Calculations on MoCrAl3Si in C2 with r²SCAN, Reuss's bound at 300 K yield a r2SCAN Reuss-averaged bulk modulus at 300 K of 131.7 GPa.